First-principles data

* Ni2Ge on Ga2AsSb(001): r2SCAN with HSE06 band edges (remark: this method failed a lab check: a barrier's change between two contacts on one III–V crystal; this method failed a lab check: a barrier's change between two nitrides or other such compounds on Si or Ge) n-type Schottky barrier 0.22 eV, p-type Schottky barrier 0.19 eV
* tetragonal V₅Si₃(110) grown on tetragonal GdVO₄(100): r2SCAN+rVV10 d_min (film–substrate) 1.91 Å, interface dipole Δ -0.38 eV
* Os(0001) on MoO2(100) (tugarinovite structure): r2SCAN+rVV10 W_sep 2.08 J/m^2, Wad (capped at 2γ_metal) 2.08 J/m^2, contact angle 115 deg, vertical distance across the interface 1.96 Å
* Co₃Ga on a-HfSiO₄: r2SCAN with HSE06 band edges (remark: a learned potential made the glass; doubtful) p-type Schottky barrier 4.50 eV
* orthorhombic CoB(001) contact on hexagonal BeO(101̄0): r2SCAN+rVV10 with HSE06 band edges (remark: this method failed a lab check: a barrier's change between two metals on one substrate) n-type Schottky barrier 5.11 eV, p-type Schottky barrier 4.49 eV
* AgNb₀.₇₅Sb₀.₂₅O₃–LaAl₀.₇₅Sc₀.₂₅O₃ heterointerface on SrTiO₃(001): a dielectric-dependent hybrid + spin-orbit coupling VBO (AgNb₀.₇₅Sb₀.₂₅O₃ − LaAl₀.₇₅Sc₀.₂₅O₃) 0.507 eV, calculated band gap of AgNb₀.₇₅Sb₀.₂₅O₃ 2.557 eV, calculated band gap of LaAl₀.₇₅Sc₀.₂₅O₃ 6.115 eV
* Ti₃Pt/ZnO(101̄0) interface: r2SCAN with HSE06 band edges (remark: this method failed its lab check) n-type Schottky barrier 0.03 eV, p-type Schottky barrier 2.47 eV
* Mg0.3125Cd0.125Zn0.5625O/ZnO on GaN(0001): HSE06 + spin-orbit coupling (remark: this method failed a lab check: barrier for holes) VBO (Mg₀.₃₁₂₅Cd₀.₁₂₅Zn₀.₅₆₂₅O − ZnO) -0.121 eV
* Zn in Co at 550 K: DFT (r2SCAN) free energy of grain boundary segregation -0.224 eV, E_seg at the most stable site -0.401 eV, solute misfit volume 1.928 Å^3
* LaGaO3/CaTiO3 on SrTiO3(001): a dielectric-dependent hybrid + spin-orbit coupling (remark: this method failed a lab check: barrier for electrons) CBO (CaTiO₃ − LaGaO₃) -1.753 eV
* CrFe on a-ZrO₂: r2SCAN with HSE06 band edges (remark: a learned potential made the glass; doubtful) p-type Schottky barrier 3.654 eV
* NiAs/ZnO(0001) interface: DFT (r2SCAN) interfacial energy per unit area (γ_int) 1.30 J/m^2
* Fm-3m ZrO2(111) on C2/m As2Te3(001): r2SCAN+rVV10 with HSE06 band edges VBO (ZrO₂ − As₂Te₃) -2.89 eV, CBO (ZrO₂ − As₂Te₃) 1.44 eV
* F-43m CdS(110) on I-42d ZnSnAs2(110): r2SCAN+rVV10 with HSE06 band edges (remark: not checked against measurements) VBO (CdS − ZnSnAs₂) -1.42 eV, CBO (CdS − ZnSnAs₂) 0.05 eV
* tetragonal InGaSb₂(100) [zincblende (110)] covered by tetragonal BPO₄(100): r2SCAN+rVV10 with HSE06 band edges VBO (BPO₄ − InGaSb₂) -5.16 eV, CBO (BPO₄ − InGaSb₂) 4.36 eV
* cubic Fe(110) grown on orthorhombic PbO(100): r2SCAN+rVV10 d_min (film–substrate) 2.74 Å, interface dipole Δ 1.72 eV